DFT results

Crystal & Space group & Method & Result \\
\hline
Y$_3$As$_2$Te & I4/mmm & r²SCAN & ρ$_{calc}$ 5.75 g/cm^3; energy relative to competing phases 61 meV atom⁻¹; cohesive energy (E$_{coh}$) 5.13 eV per atom; DOS(E$_F$) 0.27 per eV per atom \\
Rh$_5$Sc$_4$Ca & P4/mmm & r²SCAN & current spin polarisation (positive for majority spin) 0.00 %; ω$_p$,min over all directions 4.32 eV; maximum plasma frequency over all directions 4.76 eV; ρ × λ 19.2 10⁻¹⁶ Ω m²; resistivity times electron mean free path along the axis where the product is smallest 17.9 10⁻¹⁶ Ω m²; worst-axis ρλ product 19.9 10⁻¹⁶ Ω m² \\
Hf$_7$N$_8$ & P$\bar{1}$ & r²SCAN & ρ$_{calc}$ 12.39 g/cm^3; energy relative to competing phases -5 meV atom⁻¹; cohesive energy (E$_{coh}$) 7.43 eV per atom; DOS(E$_F$) 0.20 per eV per atom \\
Er3PdGe3 & C2/m & r²SCAN & energy cost of the most favourable interchange of two atoms of different species 1.37 eV \\